evGW0@r²SCAN predicts that AlB₂P₂As [I4̄m2] (+2% biaxial strain in the (001) plane, other dimensions held) has a computed direct band gap of 1.686 eV.
DFT-LDA predicts that CuGaGe [F-43m] has a V/N of 16 A^3/atom.
DFT (PBEsol) gives Sc₄AsS₄ [I4/m] a density of states N(E) averaged over approximately EF ± 0.2 eV of 0.261 states/eV per atom, a Hill-averaged shear modulus GH of 52.78 GPa, a VRH-averaged elastic modulus E of 129.8 GPa, a single-crystal elastic constant C11 of 167.2 GPa, a single-crystal elastic constant C12 of 29.09 GPa and a single-crystal elastic constant C13 of 31.61 GPa.
SevenNet-l3i5 (machine-learned potential) predicts that MnCu₂Sb [Fm3̄m] (remark: without LO-TO splitting) has a maximum zone-center phonon frequency (no LO-TO splitting) of 147 cm^-1.